According to vdW-DF-C09, a 2D sheet of rhombohedral zirconium nitride chloride (ZrNCl) (space group R3̄m, rhombohedral) (thickness 1 layer) has an energy of cleavage of 0.31 J m-2.
At the CHGNet 0.3.0+D3(BJ) (machine-learned potential) level, a 2D sheet of monoclinic InGaSe₂ (space group Pm, monoclinic) (thickness 1 layer) shows an energy of cleavage of 0.38 J m-2.
At the PBE+D3(BJ) level, a 2D sheet of monoclinic HfZrS₄ (space group C2/m, monoclinic) (2L) shows an energy of cleavage of 0.43 J m-2.
According to PET-OMat-S+D3(BJ) (machine-learned potential), a sheet of W2MoS4Se2 (space group Cm) (2 layers) has an energy of cleavage of 0.55 J m-2.
According to PBE+D3(BJ), a 2D sheet of trigonal vanadium diselenide (VSe₂) (space group P3̄m1, trigonal) (thickness 1 layer) has an energy of cleavage of 0.60 J m-2.
At the rev-vdW-DF2 level, a 2D sheet of monoclinic NbSnSe₂Te₂ (space group P2/m, monoclinic) (thickness 1 layer) shows an energy of cleavage of 0.36 J m-2.
At the PBE+D3(BJ) level, a 2D sheet of monoclinic Ga₆SeS₅ (space group Cm, monoclinic) (2L) shows an energy of cleavage of 0.30 J m-2.
At the rev-vdW-DF2 level, a 2D sheet of hexagonal molybdenum ditelluride (2L) shows an energy of cleavage of 0.38 J m-2.